Computed values

With HSE06-D3(BJ)//r2SCAN+rVV10 with a ωB97M-V cluster correction, we obtain for the etch step (*O)3Si(NH2) + H2O(g) → (*O)3Si(OH) + NH3(g) (H2O replacing NH2) on α-cristobalite SiO2(101) with 4.9 NH2 per nm² (1.63 nm² cell) (remark: not checked against measurements; the surface is metastable, as it has a lower form) a pre-reaction adsorption energy (negative = favorable) of -0.52 eV, a relative energy of the separated products (separated reactants = 0) of -0.33 eV and a ΔE (separated reactants → adsorbed products) of -0.59 eV. With RPBE//r2SCAN+rVV10, we obtain for the reaction SnCl2(g) + H* → SnHCl2* (insertion in a surface bond) at a surface Ge atom on H-passivated Ge(001)-(2×1) (2.56 nm² surface cell) (remark: not checked against measurements) an adsorption energy prior to reaction, negative for binding of 0.26 eV and an energy of the product relative to the separated reactants of 0.10 eV. Calculations on the reaction SiCl4(g) → SiCl3* + Cl* (dissociative adsorption) at neighbouring atoms of two dimers in one row (bare Si and bare Si) on otherwise H-passivated Si(001)-2×1 surface (2.36 nm² surface cell) with rev-vdW-DF2//r2SCAN+rVV10 (remark: not checked against measurements) yield an adsorption energy prior to reaction, negative for binding of -0.39 eV and an energy of the product relative to the separated reactants of -2.68 eV.